First-principles data

Calculations on intact adsorbed acetone on dehydrated amorphous SiO2 surface exposing strained silicon atoms and bearing 1.4 free OH groups per square nanometer (at a coverage of 0.69/nm²) with r2SCAN on r2SCAN+rVV10 geometries (remark: one small patch, and a learned potential made the glass; the surface is metastable, as it has a lower form; at best metastable, as a reacted form is lower) yield a vacuum level (VL) shift due to the adsorbate, referenced to the adsorbate-free surface of -1.29 eV.